Simulation summary

Formula & Space group & Case & Theory & Result \\
\hline
Ni3AgSn2Sb & Cm & - & HISS & calculated band gap 0.0 eV \\
RbK4CuSb2 & R-3m & - & PBEsol & harmonic mean of the directional hole effective masses 0.848 m₀; Voigt–Reuss–Hill shear modulus 5.53 GPa; aggregate Young's modulus Y (VRH) 14.98 GPa; single-crystal elastic constant C11 33.26 GPa; single-crystal elastic constant C12 12.48 GPa \\
SrIn$_2$SnO$_6$ (strontium indium tin oxide) & R$\bar{3}$ & (0001) in-plane biaxial strain of +1% & r²SCAN & CBM effective mass 0.33 m₀ \\
ordered PbS$_{0.2}$Se$_{0.8}$ & C2/m & (001) in-plane biaxial strain of -1% & r²SCAN & strain energy E$_s$ 1.915 meV/atom; average of the two in-plane principal stresses (tension taken as positive) -1.042 GPa \\